According to r2SCAN+rVV10, a (110)-oriented surface of GeHfNi (F-43m, cubic) (8.2 Å film) has an electron affinity χ of 4.06 eV.
At the DFT-HSE06 level, the (11-20) surface of In3GaAsSb3 (R3m) (4.5 Å film) shows an electron affinity χ of 3.55 eV.
At the r2SCAN+D3(BJ) level, a 2D form of Se₄SnZr (Cmc2₁, orthorhombic) (1 layer) shows an electron affinity χ of 4.10 eV.
According to DFT-r2SCAN, a (001)-oriented surface of LaSe₂ (P2₁/c, monoclinic) (4.2 Å film) has an electron affinity χ of 3.78 eV.